DFT results

La₈Al₂Ge (lanthanum aluminum germanide) [No. 12], (001) surface plane, 20.1-Å-thick slab
functional: GGA-PBEsol
density of states within about 0.2 eV of the Fermi level: 1.079 states/eV per atom

V-Ni compound V₃Ni₂ [No. 139], (101) surface plane, 9.9-Å-thick slab
functional: GGA-PBEsol
density of states within about 0.2 eV of the Fermi level: 1.231 states/eV per atom

Y₆MoSb₂ (yttrium molybdenum antimonide) [No. 189], (101̄0) surface plane, 21.0-Å-thick slab
functional: DFT-LDA
density of states within about 0.2 eV of the Fermi level: 0.842 states/eV per atom

Sr-Au-Al compound SrAu₂Al₂, thin (100)-oriented layer, roughly 9 angstroms thick, using the ordered phase's crystallographic axes
functional: r²SCAN
density of states within about 0.2 eV of the Fermi level: 0.594 states/eV per atom

niobium gallium carbide (Nb₂GaC) [No. 166], (112̄0) surface plane, 9.4-Å-thick slab
functional: HSE
density of states within about 0.2 eV of the Fermi level: 0.422 states/eV per atom

In-Sn compound In₅Sn₆ [No. 12], (110) surface plane, 10.8-Å-thick slab
functional: HISS
density of states within about 0.2 eV of the Fermi level: 0.352 states/eV per atom

Ca₂C₂At [No. 15], (010) surface plane, 8.5-Å-thick slab
functional: SG4
density of states within about 0.2 eV of the Fermi level: 0.299 states/eV per atom

Ti-In-Al compound Ti₃In₃Al₂ [No. 189], (101̄0) surface plane, 19.2-Å-thick slab
functional: r²SCAN
density of states within about 0.2 eV of the Fermi level: 0.632 states/eV per atom